SnSi5 (Amm2) was studied in GFN1-xTB (tight binding), where its atomic volume equals 23 Å^3/atom.
WSeTe (P3m1) was studied in optB88-vdW, where its atomic volume equals 24 Å^3/atom.
Within PBEsol, Br1 Ca1 Cs1 I2 (Pmmm) (-1% biaxial strain in the (001) plane) is found to have a calculated minimum direct energy gap of 3.594 eV.
magnesium zinc telluride (MgZn$_2$Te$_3$) (Imm2) was studied in mBJ, where its electron effective mass equals 0.20 m₀.
Within MACE-MPA-0 (machine-learned potential), barium lead zirconium oxide (BaPbZr$_2$O$_6$) (Pmm2) is found to have a lowest Γ-point phonon frequency excluding acoustic modes (imaginary reported as negative) of 41.02 cm^-1.
Within PET-OMAD-S (machine-learned potential), In2Sn (Fm-3m) is found to have an atomic volume of 30 Å^3/atom.
Within PBEsol, the Mn-Fe-Pt-Pd compound MnFe$_2$PtPd$_8$ (Pmm2) is found to have an E$_f$ of -0.1 eV/atom.
Within MACE-MPA-0 (machine-learned potential), C16 Zr$_2$Ni (I4/mcm) (-0.8% biaxial strain in the (001) plane) is found to have an E(ε) − E(0) of 1.417 meV per atom and a mean in-plane normal stress in the tension-positive convention of -1.513 GPa.
Within PBE, tungsten molybdenum oxide (W$_2$MoO$_9$) (P$\bar{3}$m1) (-1.6% uniaxial strain along [0001]) (remark: doubtful: the gap is so narrow that the bands may be inverted) is found to have an electron effective mass of 0.21 m₀.
Within PBEsol, cadmium zinc tin oxide (CdZnSn$_2$O$_6$) (R3) is found to have a calculated minimum direct energy gap of 1.356 eV.
dhcp Pd (P63/mmc) (+3% biaxial strain in the (0001) plane) was studied in GFN1-xTB (tight binding), where its lowest Γ-point phonon frequency excluding acoustic modes (imaginary reported as negative) equals 32.10 cm^-1.
YPd4B (P6/mmm) was studied in PET-OMat-S (machine-learned potential) (remark: without LO-TO splitting), where its highest Γ-point phonon frequency equals 587 cm^-1.